Calculated properties

| compound | case | functional | remark | result |
|---|---|---|---|---|
| amorphous InGaZnO₄ with a low mass density of 5.53 g cm⁻³ | 96 O atoms, defect-free, quenched sample 3 | r²SCAN | not checked against measurements; a learned potential made the glass | atom-to-atom spread (1σ) of the initial-state O 1s shift 0.31 eV; lowest initial-state O 1s BE shift relative to the site average -0.85 eV; highest initial-state O 1s binding energy minus the mean for the same atoms 0.80 eV |
| SiO₂/Si(001) (model 4) | mean line of the regular O atoms inside the amorphous SiO2 in a stack | PBEsol on HSE06 geometries | one small model of the interface | standard deviation of per-atom O 1s shifts in the initial-state approximation 0.14 eV |